Computed values

Crystal	System	Functional	Remark	Result
indium and tantalum co-doped tetragonal-phase Hf₀.₅Zr₀.₅O₂ (P42/nmc), at 6.25% and 6.25% of cation sites, respectively	zero stress, one Hf₁₄Zr₁₄In₂Ta₂O₆₄ special quasirandom structure (SQS)	DFT (PBEsol)	not checked against measurements	mean optical permittivity 5.39
the gas-phase dissociative electron attachment e⁻ + (CF3)2CHOH → CF3CH(O)CF3⁻ + H	parent molecule: hexafluoroisopropanol	r²SCAN-D4//ωB97X-D3(BJ)	not checked against measurements	thermochemical threshold energy at 0 K 1.21 eV
H-terminated Si(001)-(2×1) except at the reaction site	reaction SiCl3* + H* → SiCl2* + HCl(g) (elimination from an adsorbed fragment; the group's Cl leaves with the other site's H) at neighbouring atoms of two dimers in one row (Si-SiCl3 and Si-H), lateral cell area of 2.36 nm²	transition-state theory on HSE06-D3(BJ)//r²SCAN+rVV10	not checked against measurements; a lower path may exist; the products lie above the transition state	log10 of the rate constant of crossing the barrier in s⁻¹ (400 °C) -9.7; log10 of the rate constant of crossing the barrier in s⁻¹ (600 °C) -4.2; log10 of the rate constant of crossing the barrier in s⁻¹ (800 °C) -0.7; log10 of the rate constant of crossing the barrier in s⁻¹ (1000 °C) 1.7
B-doped wurtzite GaN with B on 25% of cation sites	zero stress, one Ga₃₆B₁₂N₄₈ special quasirandom structure (SQS)	DFT (PBEsol)	not checked against measurements	longitudinal sound speed along c at open circuit 8.34 km/s
bare Ru(0001)	tricarbonyl(1,3-cyclohexadiene)ruthenium adsorbed on a full inhibitor layer of ethanol (bound by EtOH → C2H5O* + ½ H2; 5.7 per nm²), 1.57 nm² cell, gas at 10 Pa	transition-state theory on rev-vdW-DF2//r²SCAN+rVV10	not checked against measurements; it binds more strongly between the inhibitors; rates may be too high at low temperature; with estimated vibrations	log10 of the equilibrium fractional coverage by the intact molecule, ignoring reactions (250 °C) -11.1
the aqueous cleavage of the Si-Br bond of Si(SiH3)3-Br (a cluster model of silicon after a halogen's etch) by OH⁻	3 further explicit waters, etchant at 1 mol/L, direct path with no adduct	PBE0-D3(BJ)/SMD//B3LYP-D4	this method missed its lab check	Gibbs energy of the reactant complex relative to the separated reactants (25 °C) 44.8 kJ/mol; Gibbs energy of the product complex relative to the separated reactants (25 °C) -79.1 kJ/mol
amorphous indium-zinc oxide (1:5 In:Zn)	Zn atom (bonded to 4 O at 1.94 to 2.06 Å) (the lower in coupling of 2 such), quenched, defect-free, sample ID 2	LAK on r²SCAN geometries	such values missed their lab check; a learned potential made the glass	quadrupole coupling C_Q of ⁶⁷Zn 15.3 MHz
vacancy-compensated Mg-doped Pca2₁ ZrO₂, Mg on 3.12% of cation sites and vacancies on 1.56% of O sites	0 GPa, Zr₃₁MgO₆₃ quasirandom supercell, single configuration, single domain, 1-axis on the long axis, 3-axis on the polarization vector as defined from cubic fluorite	DFT (PBEsol)	not checked against measurements	elastic constant C44 76 GPa; elastic constant C55 75 GPa; elastic constant C66 110 GPa